Ca2Bi2SiO4(PO4)2 [P1] was studied in r2SCAN+rVV10, where its magnetic moment per atom equals 0.00 μB/atom.
the calcium gallium arsenide Ca3Ga3As4 [C2/m] was studied in r2SCAN, where its magnetic moment per atom equals 0.00 μB/atom.
the cobalt iridium oxide CoIrO3 [R3c] was studied in r2SCAN+U, where its largest local moment equals 2.57 μB, its spontaneous magnetization equals 0.89 T, its unsigned degree of spin polarisation at E_F equals 51 % and its lowest energy among non-FM spin configurations, referenced to FM equals 6 meV per magnetic atom.
Ti5FePd14 intermetallic [P4/m] (double counting: fixed, bands: pbesol, kelvin: 600) was studied in PBEsol+DMFT at 600 K with a fixed double counting, where its smaller of the magnetic-ion shares of the valence and conduction band edge states in DMFT, taken as 0 when no gap exists or a wide band sets it equals 0.00 %.
Within r2SCAN, W3SiN5 [P312] is found to have a density ρ of 11.42 g/cm³, an E_compound − E_competing phases of 8 meV per atom, a crystal binding energy relative to isolated atoms of 6.57 eV atom⁻¹ and a DOS at E_F of 0.03 per eV per atom.
the strontium scandium arsenide SrSc3As3 [C2/m] was studied in r2SCAN, where its density ρ equals 4.47 g/cm³, its E_compound − E_competing phases equals 36 meV per atom, its crystal binding energy relative to isolated atoms equals 4.59 eV atom⁻¹ and its DOS at E_F equals 0.36 per eV per atom.
Within an optimally tuned hybrid (PBE-based), AlO(NO3) [Pnma] is found to have a calculated difference between the minimum direct gap and the fundamental gap with the optimally tuned hybrid functional of 0.21 eV, a tuned short-range Hartree–Fock exchange fraction of 36.1 % and a second central moment of the Wannier function used in the tuning procedure of 0.99 Å².
GeTeS4 [P1] was studied in r2SCAN+rVV10, where its heat of formation equals -0.17 eV atom⁻¹.
Ti3Mn3GeSi2 [P-6] was studied in r2SCAN, where its magnetic moment per atom equals 0.83 μB/atom.
CsRb2TlAt4 [Pmm2] was studied in r2SCAN+rVV10, where its calculated energy gap equals 2.59 eV.
the hafnium vanadium manganese hydride Hf2V3MnH2 [C2/m] was studied in r2SCAN, where its shear modulus G equals 75 GPa and its Young's modulus (Y) equals 189 GPa.
Li2MnN2 [Ibam] was studied in r2SCAN, where its density ρ equals 3.21 g/cm³ and its E_compound − E_competing phases equals -7 meV per atom.
the manganese iron sulfide MnFe2S4 [I-4] was studied in r2SCAN, where its largest local moment equals 4.12 μB and its spontaneous magnetization equals 0.39 T.
the lanthanum gold selenide LaAuSe [Pnma] was studied in r2SCAN+rVV10, where its density ρ equals 8.86 g/cm³, its E_compound − E_competing phases equals 133 meV per atom and its crystal binding energy relative to isolated atoms equals 5.09 eV atom⁻¹.
Within r2SCAN+rVV10, GaSi2Sb [P3] is found to have a volume per atom of 24.2 Å³ per atom.
The (201) surface of Ti2V3N5 [C2/m] was studied in r2SCAN, where its work function φ equals 3.04 eV.